Computed values

Compound  Space group  Case  Method  Remark  Result
CoCuAl3  P3m1  -  r2SCAN  -  shear modulus 93 GPa; Young's modulus 226 GPa
BeBCN3  P63/m  -  HSE06  -  formation energy -0.83 eV per atom
V2MoH  I-4m2  (105) surface  r2SCAN  -  surface energy 2.68 J/m²
Cu2VTe2  I-42d  -  HSE06+D3  -  magnetic moment 0.00 μB per atom
Cu3AgP8  P21  temperature: 300  HSE06  -  lattice thermal conductivity along c at 300 K by the Boltzmann equation in HSE06 1.45 W/(m K)
GeO2 (germanium(IV) oxide)  I4/m  (110)-oriented surface  r2SCAN  -  surface energy 0.71 J/m²
SrHg3Ti4O12  R-3  -  r2SCAN  -  magnetic moment 0.00 μB per atom
Tl2LaSbS4  C2  -  DD-RSH-CAM with spin-orbit coupling  -  computed excess of the least direct gap over the band gap by DD-RSH-CAM 0.09 eV
K2Cu3Se2Br  R-3m  -  HSE06  -  computed least direct gap 2.36 eV; computed band gap with spin-orbit coupling 2.28 eV
HfSn3O8  Pmmm  -  r2SCAN  -  shear modulus 101 GPa; Young's modulus 261 GPa
Mo5Si2As  I4/mcm  (110)-oriented surface  r2SCAN  -  surface energy 1.24 J/m²
Cu2ZnGaSi2P3S3  P2  -  HSE06  or more  electron mass in HSE06, in the heaviest direction 50 mₑ
Ba2GeSb4S10  P42/mbc  -  HSE06 with spin-orbit coupling where it matters, at 300 K  -  density-of-states mass of the electrons in HSE06 0.43 mₑ
BaPdP2O7  C2/m  -  r²SCAN+rVV10  -  density 4.32 g/cm³; energy above competing phases 33 meV/atom; cohesive energy 5.44 eV/atom
Ti3GaC  Pm-3m  (110)-oriented surface  r2SCAN  -  work function 2.65 eV
pyrochlore tungstia  -  (111)-oriented surface  r²SCAN+U  may be polar  surface energy 2.11 J/m²